First-principles data

Crystal & Symmetry & Theory & Result \\
\hline
Nb$_{3}$Ni$_{2}$Si$_{3}$Ge & Cm & PET-OMat-S (machine-learned potential) & energy of formation -0.46 eV per atom \\
TiCoIrPt & P4222 & DFT-r2SCAN & energy of formation -0.41 eV per atom \\
CuHSe & Ama2 & optB88-vdW & volume 15.5 Å³ per atom \\
RbMnSb & P4/nmm & DFT (LDA) & theoretical band gap 0.53 eV \\